{"compound": "NbWSe₄", "space_group": "P2/m, no. 10", "system": "constrained to the NbWS₄ lattice", "method": "rVV10", "avg. NN distance rNN [Å]": 2.569, "average Se-site bond length (3 nearest neighbors) [Å]": 2.577}
{"compound": "RuAsS", "space_group": "P2₁/c, no. 14", "system": "constrained to the RuAsSe lattice", "method": "r²SCAN", "avg. NN distance rNN [Å]": 2.395, "average S-site bond length (4 nearest neighbors) [Å]": 2.413}
{"compound": "Ga₂AlAs₃", "space_group": "I4̄m2, no. 119", "system": "(001) plane strained biaxially by +2%, remaining dimensions unchanged", "method": "r²SCAN", "avg. NN distance rNN [Å]": 2.486, "minimum first-shell coordination distance d_min of As [Å]": 2.485, "longest As–X distance (X = first-shell neighbor) [Å]": 2.492}
{"compound": "Cs2KAlCl6", "space_group": "Fm-3m", "system": "on the lattice of Cs2KScCl6", "method": "HSE06", "avg. NN distance rNN [Å]": 2.746, "average Al-site bond length (6 nearest neighbors) [Å]": 2.354}
{"compound": "stannic sulfide", "space_group": "R3̄m, no. 166", "system": "(0001) plane strained biaxially by +1.6%, remaining dimensions unchanged", "method": "r2SCAN+D3(BJ)", "avg. NN distance rNN [Å]": 2.586, "minimum first-shell coordination distance d_min of Sn [Å]": 2.586, "longest Sn–X distance (X = first-shell neighbor) [Å]": 2.587}
{"compound": "Ca₂RuIrGaSi", "space_group": "Pmm2, no. 25", "system": "+6.75% [010]/[100] shear strain", "method": "r²SCAN", "avg. NN distance rNN [Å]": 2.619, "minimum first-shell coordination distance d_min of Ca [Å]": 2.989, "longest Ca–X distance (X = first-shell neighbor) [Å]": 3.534}
{"compound": "theta-aluminium oxide", "space_group": "C2/m, no. 12", "system": "+2.4% strain along the [100] axis, no transverse cell relaxation", "method": "r²SCAN", "avg. NN distance rNN [Å]": 1.794, "minimum first-shell coordination distance d_min of Al [Å]": 1.761, "longest Al–X distance (X = first-shell neighbor) [Å]": 2.006}
{"compound": "Ti", "space_group": "P6/mmm", "system": "+2.4% uniaxial strain along [1-100], other dimensions held", "method": "r²SCAN", "avg. NN distance rNN [Å]": 2.710, "minimum first-shell coordination distance d_min of Ti [Å]": 2.653, "longest Ti–X distance (X = first-shell neighbor) [Å]": 3.047}
{"compound": "Y4O", "space_group": "Pm-3m", "system": "on the lattice of La4O", "method": "PBEsol", "avg. NN distance rNN [Å]": 2.761, "average distance from the Y site to the atoms in its nearest-neighbour shell [Å]": 3.254}
{"compound": "In₄AsBi₃", "space_group": "R3m, no. 160", "system": "constrained to the Ga₄AsBi₃ lattice", "method": "r²SCAN", "avg. NN distance rNN [Å]": 2.654, "average In-site bond length (4 nearest neighbors) [Å]": 2.685}
{"compound": "CdAg", "space_group": "P4/nmm, no. 129", "system": "constrained to the AuAg lattice", "method": "r²SCAN", "avg. NN distance rNN [Å]": 2.867, "average Cd-site bond length (12 nearest neighbors) [Å]": 2.941}
{"compound": "BaSn₂O₃", "space_group": "C2/c, no. 15", "system": "+1.5% [001]/[010] shear strain", "method": "r²SCAN", "avg. NN distance rNN [Å]": 2.161, "minimum first-shell coordination distance d_min of Ba [Å]": 2.628, "longest Ba–X distance (X = first-shell neighbor) [Å]": 2.712}